Computed values

Calculations on Ge(OH)3-OGe(OH)3 + NH2OH(aq) (Ge–O cleavage, attack via the etchant's O, GeO2 cluster model) (3 additional explicit water molecules, 1 M etchant, associative mechanism) with ωB97M-V/C-PCM//B3LYP-D4 (remark: this method missed its lab check) yield a Gibbs energy ΔG of the post-reactive complex relative to the reactants at infinite separation (25 °C) of 23.1 kJ mol⁻¹.

With LC-ωPBE-D3(BJ)/SMD//B3LYP-D4, we obtain for the aqueous cleavage of the Hf-O bond of Hf(OH)3-OAl(OH)2(H2O) (a cluster model of doped or mixed HfO2) by HF2⁻ (3 extra explicit H2O, [etchant] = 1 M, incoming ligand coordinates to the metal first) (remark: this method missed its lab check; includes the metal's uptake of water; the metal may hold too few waters; forms with a further bridge, which can be much lower, were left out) a Gibbs energy ΔG of the post-reactive complex relative to the reactants at infinite separation (25 °C) of -122.9 kJ mol⁻¹.

Calculations on aqueous-phase rupture of the W–O linkage in WO2(OH)-OWO2OH, a cluster mimicking WO3, by HF2⁻ in the presence of NH4⁺ (via initial addition of the incoming ligand to the metal, 1 M etchant as a preformed complex, 3 added explicit waters) with LC-ωPBE-D3(BJ)/SMD//B3LYP-D4 (remark: this method missed its lab check; includes the metal's uptake of water; the metal may hold too few waters; forms with a further bridge, which can be much lower, were left out) yield a Gibbs energy ΔG of the post-reactive complex relative to the reactants at infinite separation (25 °C) of -31.6 kJ mol⁻¹.

With r2SCAN-D4/SMD//B3LYP-D4, we obtain for the aqueous cleavage of the In-O bond of In(OH)2(H2O)-OGa(OH)2(H2O) (a cluster model of an oxide of In, Ga, Zn or Sn, such as IGZO or ITO) by H2O2 (keeping its O-O bond) (3 extra explicit H2O, [etchant] = 1 M, incoming ligand coordinates to the metal first) (remark: this method missed its lab check; includes the metal's uptake of water; the metal may hold too few waters; forms with a further bridge, which can be much lower, were left out) a Gibbs energy ΔG of the post-reactive complex relative to the reactants at infinite separation (25 °C) of -29.3 kJ mol⁻¹.

With PBE0-D3(BJ)/SMD//B3LYP-D4, we obtain for the aqueous cleavage of the Si-F bond of Si(OSiH3)(OH)2-F (a cluster model of fluorinated SiO2) by acid hydrolysis with H3O⁺ (3 additional explicit water molecules, 1 M etchant, associative mechanism) (remark: this method missed its lab check; probably too high, as the hydronium must stay beside the bond) a Gibbs energy ΔG of the post-reactive complex relative to the reactants at infinite separation (25 °C) of 54.8 kJ mol⁻¹.

Calculations on neutral Si–O bond hydrolysis in Si(OH)2F–OSi(OH)3 (SiO2 cluster model) in water (associative mechanism, in pure water, 3 extra water molecules treated explicitly) with LC-ωPBE-D3(BJ)/SMD//B3LYP-D4 (remark: this method missed its lab check) yield a Gibbs energy ΔG of the post-reactive complex relative to the reactants at infinite separation (25 °C) of 19.3 kJ mol⁻¹.

Calculations on HF attack on a Si(NH2)3-NHBH2 cluster representing SiBN with Si–N bond rupture in aqueous medium (3 additional explicit water molecules, 1 M etchant, associative mechanism) with ωB97M-V/SMD//B3LYP-D4 (remark: this method missed its lab check) yield a Gibbs energy ΔG of the post-reactive complex relative to the reactants at infinite separation (25 °C) of -89.5 kJ mol⁻¹.

Calculations on the aqueous etch step in which HF breaks the Si-O bond of the Ga-silicate cluster Si(OH)3-OGa(OH)2(H2O) (3 additional explicit water molecules, 1 M etchant, associative mechanism) with LC-ωPBE-D3(BJ)/SMD//B3LYP-D4 (remark: this method missed its lab check; includes the metal's uptake of water; the metal may hold too few waters; forms with a further bridge, which can be much lower, were left out) yield a Gibbs energy ΔG of the post-reactive complex relative to the reactants at infinite separation (25 °C) of -7.6 kJ mol⁻¹.

Calculations on rupture of the silicon–carbon bond of the low-k organosilicate model compound Si(OSiH3)3-CH3 by the NH2O⁻ anion in an aqueous medium (3 additional explicit water molecules, 1 M etchant, associative mechanism) with ωB97M-V/C-PCM//B3LYP-D4 (remark: this method missed its lab check) yield a Gibbs energy ΔG of the post-reactive complex relative to the reactants at infinite separation (25 °C) of -99.8 kJ mol⁻¹.

With ωB97M-V/C-PCM//B3LYP-D4, we obtain for the Sn-O bond-breaking step in the wet etch of Sn(OH)3-OSi(OH)3 (cluster model of Sn silicate) by aqueous H2O2 (O-O bond retained) (3 extra explicit H2O, [etchant] = 1 M, incoming ligand coordinates to the metal first) (remark: this method missed its lab check; includes the metal's uptake of water; the metal may hold too few waters; forms with a further bridge, which can be much lower, were left out) a Gibbs energy ΔG of the post-reactive complex relative to the reactants at infinite separation (25 °C) of -1.3 kJ mol⁻¹.

Calculations on Si-Si bond cleavage in Si(OH)3-SiH2OH (a cluster model of silicon) by HF in aqueous solution (3 additional explicit water molecules, 1 M etchant, associative mechanism) with ωB97M-V/C-PCM//B3LYP-D4 (remark: this method missed its lab check) yield a Gibbs energy ΔG of the post-reactive complex relative to the reactants at infinite separation (25 °C) of -135.5 kJ mol⁻¹.

Calculations on Ge–Ge bond oxidation in GeF3-GeH3 (a germanium cluster model) by H2O2 in aqueous solution (stepwise oxidative pathway, 1 M etchant, 3 added explicit waters) with ωB97M-V/SMD//B3LYP-D4 (remark: this method missed its lab check) yield a Gibbs energy ΔG of the post-reactive complex relative to the reactants at infinite separation (25 °C) of -369.2 kJ mol⁻¹.

Calculations on Ti-O bond breaking by F⁻(aq) in TiO2 modeled as a Ti(OH)2F-OTi(OH)3 cluster (3 extra explicit H2O, [etchant] = 1 M, incoming ligand coordinates to the metal first) with LC-ωPBE-D3(BJ)/SMD//B3LYP-D4 (remark: this method missed its lab check; includes the metal's uptake of water; the metal may hold too few waters; forms with a further bridge, which can be much lower, were left out) yield a Gibbs energy ΔG of the post-reactive complex relative to the reactants at infinite separation (25 °C) of 5.1 kJ mol⁻¹.

With ωB97M-V/SMD//B3LYP-D4, we obtain for the aqueous-phase Ge–O bond-breaking reaction between HF and Ge(OH)3-OH (3 additional explicit water molecules, 1 M etchant, associative mechanism) (remark: this method missed its lab check) a Gibbs energy ΔG of the post-reactive complex relative to the reactants at infinite separation (25 °C) of -1.5 kJ mol⁻¹.

With PBE0-D3(BJ)/SMD//B3LYP-D4, we obtain for the aqueous cleavage of the In-O bond of In(OH)2(H2O)-OSn(OH)3 (a cluster model of an oxide of In, Ga, Zn or Sn, such as IGZO or ITO) by H2O2 (keeping its O-O bond) (3 extra explicit H2O, [etchant] = 1 M, incoming ligand coordinates to the metal first) (remark: this method missed its lab check; includes the metal's uptake of water; the metal may hold too few waters; forms with a further bridge, which can be much lower, were left out) a Gibbs energy ΔG of the post-reactive complex relative to the reactants at infinite separation (25 °C) of -42.3 kJ mol⁻¹.

Calculations on the wet-etch step in which aqueous HF2⁻ breaks the Al-O bond of the Al2O3 cluster model AlF2(H2O)-OAl(OH)2(H2O) (3 extra explicit H2O, [etchant] = 1 M, incoming ligand coordinates to the metal first) with LC-ωPBE-D3(BJ)/SMD//B3LYP-D4 (remark: this method missed its lab check; includes the metal's uptake of water; the metal may hold too few waters; forms with a further bridge, which can be much lower, were left out) yield a Gibbs energy ΔG of the post-reactive complex relative to the reactants at infinite separation (25 °C) of -41.8 kJ mol⁻¹.